Computed values

With r²SCAN, we obtain for L12 YPt3 (Pm-3m) a superconducting Tc (mu* = 0.10) of 0.00 K and a superconducting Tc (mu* = 0.16) of 0.00 K. Calculations on Ca₃Cu₄Zn₄ (I4̄3m) with r²SCAN yield a superconducting Tc (mu* = 0.10) of 0.00 K and a superconducting Tc (mu* = 0.16) of 0.00 K. Calculations on epsilon-HfH₂ (I4/mmm) with r²SCAN yield a superconducting Tc (mu* = 0.10) of 0.00 K and a superconducting Tc (mu* = 0.16) of 0.00 K. Calculations on BaZnGe (P63/mmc) with r²SCAN yield a superconducting Tc (mu* = 0.10) of 0.00 K and a superconducting Tc (mu* = 0.16) of 0.00 K.